{"compound": "Mg4Zn7", "space_group": "C2/m, no. 12", "method": "r2SCAN", "mean Bader basin volume (Mg) [Å³]": 6.9, "mean Bader basin volume (Zn) [Å³]": 21.3}